First-principles data

* PtSnTi2S8 (P2/m): r2SCAN+D3(BJ) ρ 4.564 g/cm3, mean NN distance 2.434 angstrom, lattice parameter a 6.060 angstrom, cell length b 3.508 angstrom, c lattice constant 11.40 angstrom, cell angle beta (conventional cell) 91.19 degrees
* Ga4ScZr (P6/mmm): r2SCAN ρ 6.612 g/cm3, mean NN distance 2.639 angstrom, lattice parameter a 4.287 angstrom, c lattice constant 6.550 angstrom, ⟨dNN⟩ (Ga site, 3-fold coordination) 2.475 angstrom
* Al5Pt4Ni (P3m1): r2SCAN ρ 11.01 g/cm3, mean NN distance 2.527 angstrom, lattice parameter a 2.870 angstrom, c lattice constant 20.59 angstrom, ⟨dNN⟩ (Pt site, 12-fold coordination) 2.800 angstrom
* HfTi2CrC2N2 (Cm), Cm ordering, 42% unlike pairs: r2SCAN ρ 7.666 g/cm3, mean NN distance 2.119 angstrom, lattice parameter a 10.09 angstrom, cell length b 3.086 angstrom, c lattice constant 10.68 angstrom, cell angle beta (conventional cell) 99.73 degrees